Computed values

| compound | functional | remark | ΔrG at 200 °C, pi = 1 bar for every gas [eV] | ΔrG at 300 °C, pi = 1 bar for every gas [eV] | ΔrG at 400 °C, pi = 1 bar for every gas [eV] |
|---|---|---|---|---|---|
| reaction of one Mo(PF3)6, one Si2Cl6 and 3 H2, all in the gas phase, to give one solid MoSi2 plus 6 gaseous PF3 and 6 gaseous HCl | r²SCAN+rVV10//rev-vdW-DF2 | this method missed its lab check, putting depositions too far uphill | 1.59 | 0.46 | -0.65 |